We ran DFT-HSE06 on Zr substituting for Hf next to a Cu interstitial in baddeleyite-type hafnium oxide (charge +2, spin 1/2, about C1 symmetry, nucleus: Cu with 4 O at 1.90 to 1.91 Å and 2 Hf at 2.55 Å, part of the defect and with the most spin) (remark: transition-metal guests' couplings missed their lab check; much of the isotropic part may be the PAW potential's error; the orbital term is left out, and may be large) and found that its isotropic ⁶³Cu hyperfine coupling a is -375 MHz.